Calculated properties

With rigid-ion Morse (force field), we obtain for SnGeSi$_{2}$O$_{8}$ in Immm, #71 (uniaxial [100] strain of -1%) a mean atomic volume of 9.4 Å^3/atom.
With PBEsol, we obtain for the titanium tantalum aluminum carbide Ti$_{3}$Ta$_{3}$Al$_{2}$C$_{4}$ in P$\bar{3}$m1, #164 a mean atomic volume of 12.8 Å^3/atom.
With MACE-MPA-0 (machine-learned potential), we obtain for BaAl2SnO6 in R32 a mean atomic volume of 11.6 Å^3/atom.
Calculations on FeSi-type RuSi in P213 with PBEsol yield a mean atomic volume of 12.9 Å^3/atom.